First-principles data

magnesium zinc nickel oxide (Mg4ZnNi3O8) (P-6m2, #187) | SevenNet-0 (machine-learned potential) (remark: doubtful: the cell and its end members may not have kept one structure) | MgZnO2–MgNiO2 mixing energy (P3m1 endmembers as reference): 9.622 meV per atom
magnesium zinc nickel oxide (Mg4Zn3NiO8) (P3m1, #156) | PBEsol (remark: doubtful: the cell and its end members may not have kept one structure) | MgZnO2–MgNiO2 mixing energy (P3m1 endmembers as reference): 44.79 meV per atom